{"formula": "(112)-oriented tetragonal LiMgAg3 surface", "sg": "P4/mmm, #123", "xc": "r²SCAN", "remark": "perhaps lowered by a distortion", "surface energy σ [J/m^2]": 0.91}
{"formula": "(10-13)-oriented hexagonal AuZn3 surface", "sg": "P6_3/mmc, #194", "xc": "r²SCAN", "surface energy σ [J/m^2]": 0.87}